Computed values

* isolated slab with 6 metal-atom layers built from bulk P42/nmc Hf0.5Zr0.5O2 in the (101) orientation, indexed on a 3.6 × 3.6 × 5.2 Å cell, Hf and Zr in alternate planes, bare, doped with 2 Gd for Hf and 1 O vacancy per 45 Å² cell, dopants in the middle layers: r²SCAN+rVV10 (remark: not checked against measurements; the doped film is only metastable) mean Gd ECoN 7.3, ⟨d_bond⟩ of Gd 2.333 angstrom, average Bader effective charge of Gd 2.12 e, shortest interatomic distance d(Gd–Gd) 3.54 angstrom, closest Gd-to-O-vacancy distance 4.08 angstrom, mean change in the vectors of bonds distant from the dopant sites 0.14 angstrom